Within r2SCAN+rVV10, tetragonal In$_2$GeS in I-42d (T/K = 300) is found to have a heat-carrier mean free path (median) of 120 nm, a median group velocity of heat-carrying phonons of 1.9 km s⁻¹ and a median τ$_{ph}$ (heat carriers) of 62 ps.
Within r²SCAN, triclinic CuV$_3$O$_8$ in P-1 (T/K = 600) is found to have a heat-carrier mean free path (median) of 12 nm, a median group velocity of heat-carrying phonons of 3.1 km s⁻¹ and a median τ$_{ph}$ (heat carriers) of 3.7 ps.
Within r2SCAN+U, monoclinic WO$_2$F in C2/c (T/K = 600) is found to have a heat-carrier mean free path (median) of 4.4 nm, a median group velocity of heat-carrying phonons of 4.3 km s⁻¹ and a median τ$_{ph}$ (heat carriers) of 0.81 ps.
Within r²SCAN, tetragonal indium(II) oxide in I4/mmm (T/K = 600) is found to have a heat-carrier mean free path (median) of 48 nm, a median group velocity of heat-carrying phonons of 2.7 km s⁻¹ and a median τ$_{ph}$ (heat carriers) of 17 ps.